First-principles data

Within hybrid DFT (HSE06), a Ga atom (bonded to 3 N at 1.88 to 1.89 Å and 1 F at 2.19 Å; bonded to the added F; 0.9 Å into the GaN from the interface at the Ga face (0001) of GaN) at an N vacancy with added F (charge +2; 1.6 Å into the GaN from the interface at the Ga face (0001) of GaN) in a stack of coherent epitaxial film of Al<sub>0.25</sub>Ga<sub>0.75</sub>N on the (0001) surface of GaN (remark: one small model of the interface; the alloy is an ordered stand-in) is found to have an intrinsic-atomic-orbital (IAO) charge of Ga (ground state) of 0.93 e. Within hybrid DFT (HSE06), a Ga atom (bonded to 5 O at 1.80 to 2.19 Å; 4.1 Å from the defect's centre; 0.9 Å into the amorphous InGaZnO4 from the interface) at C on O's site with added H (charge +7; 4.5 Å into the amorphous InGaZnO4 from the interface) in a stack of amorphous SiO<sub>2</sub> on an amorphous InGaZnO<sub>4</sub> substrate (remark: one small model of the interface; includes a wider rearrangement of the stack; an unsure alignment; atoms move off their sites) is found to have an intrinsic-atomic-orbital (IAO) charge of Ga (ground state) of 1.16 e.